Calculated properties

Task: estimate the r2SCAN meta-GGA result for CGe₃ (space group R3m) (uniaxial ε_[11-20] = -2.25%, ε_⊥ = 0) (remark: doubtful: the average over energy may be far from the value at the Fermi level itself, and can even change the other way).
Answer: density of states within about 0.2 eV of the Fermi level 0.123 states/eV per atom

Task: estimate the HSE12s result for Pd₆SiY (space group P4/mmm).
Answer: density of states within about 0.2 eV of the Fermi level 0.197 states/eV per atom

Task: estimate the HSE06 hybrid DFT result for AlSr (space group Cmcm).
Answer: density of states within about 0.2 eV of the Fermi level 0.659 states/eV per atom and mean Fermi velocity 3.968 10⁵ m/s

Q: What does HSE06 hybrid DFT give for MgPd₃Sc₂ (space group P4/mmm) (remark: doubtful)?
A: The density of states within about 0.2 eV of the Fermi level is 0.439 states/eV per atom.

Task: estimate the r2SCAN meta-GGA result for FeMn₃Ti₂ (space group R-3m) (at the lattice parameters of Sc₂Mn₃Fe) (remark: doubtful).
Answer: density of states within about 0.2 eV of the Fermi level 0.651 states/eV per atom, spin polarisation near the Fermi level 50.00 % and largest spin moment on one atom 2.310 μB

Q: What does r2SCAN+SOC give for CuMgSrZn (space group R3m)?
A: The density of states within about 0.2 eV of the Fermi level is 0.489 states/eV per atom and the mean Fermi velocity is 6.601 10⁵ m/s.

Task: estimate the r2SCAN-L result for MnNb₅ (space group Cmmm).
Answer: density of states within about 0.2 eV of the Fermi level 1.025 states/eV per atom

Q: What does r2SCAN meta-GGA give for PPt₅Ti (space group P4/mmm) (shear strain of +0.75% between the [110] and [001] directions)?
A: The density of states within about 0.2 eV of the Fermi level is 0.574 states/eV per atom, the energy relative to the unstrained cell is 0.154 meV/atom and the shear stress is 0.428 GPa.

Q: What does HSE06 hybrid DFT give for HfNbV₄ (space group F-43m)?
A: The density of states within about 0.2 eV of the Fermi level is 1.569 states/eV per atom.

Q: What does r2SCAN+rVV10 give for InNTiY₂ (space group P4/mmm) (at the lattice parameters of Y₂HfInN)?
A: The density of states within about 0.2 eV of the Fermi level is 0.412 states/eV per atom, the spin polarisation near the Fermi level is 27.38 % and the largest spin moment on one atom is 1.044 μB.

Q: What does r2SCAN meta-GGA give for ordered V₂In₀.₅Ga₀.₅ (space group C2/m)?
A: The density of states within about 0.2 eV of the Fermi level is 0.747 states/eV per atom.

Task: estimate the DFT-LDA result for Br₆K₂Mo (space group R-3).
Answer: density of states within about 0.2 eV of the Fermi level 0.559 states/eV per atom, spin polarisation near the Fermi level 99.97 % and largest spin moment on one atom 1.586 μB